MgO (space group Fm-3m), Ti on Mg's site next to interstitial H, charge -1, spin 1, about C3v symmetry
functional: HSE06
total spin population on the H atoms: 0.06 electrons
total spin population on the Mg atoms: 0.08 electrons
total spin population on the O atoms: 0.23 electrons
total spin population on the Ti atoms: 1.63 electrons

HfO2 (space group Pca21), Ti on Hf's site next to interstitial H, charge +2, spin 1/2, about C1 symmetry
functional: DD-PBE0 on HSE06 geometries
remark: the electron may be partly the host's own
total spin population on the H atoms: 0.00 electrons
total spin population on the Hf atoms: -0.02 electrons
total spin population on the O atoms: 1.06 electrons
total spin population on the Ti atoms: -0.04 electrons

HfZrO4 (space group Pc), La on Hf's site next to interstitial H, polar orthorhombic phase, Hf and Zr in alternate (001) planes, charge -1, spin 1/2, about C1 symmetry
functional: r2SCAN on HSE06 geometries
remark: this charge is never the stable one
total spin population on the H atoms: 0.23 electrons
total spin population on the Hf atoms: 0.06 electrons
total spin population on the La atoms: 0.04 electrons
total spin population on the O atoms: 0.27 electrons
total spin population on the Zr atoms: 0.39 electrons

cubic Y2O3 (space group Ia-3), N on O's site next to interstitial H, charge +1, spin 1/2, about C1 symmetry
functional: DD-PBE0 on HSE06 geometries
remark: this charge is never the stable one
total spin population on the H atoms: 0.05 electrons
total spin population on the N atoms: 0.74 electrons
total spin population on the O atoms: 0.18 electrons
total spin population on the Y atoms: 0.03 electrons